{"compound": "the aqueous oxidation of the Ge-Ge bond of GeF3-GeH3 (a cluster model of germanium) by HO2⁻", "system": "3 further explicit waters, etchant at 1 mol/L, multistep oxidation", "method": "ωB97M-V/SMD//B3LYP-D4", "remark": "this method missed its lab check; probably too high, as this functional overestimates saddles with a long O-O bond; ωB97M-V's barriers for Ge and SiGe are far above those from measured etch rates", "log10 of the dilute-limit bimolecular TST rate constant per bond in M⁻¹ s⁻¹ at 25 °C": 8.6}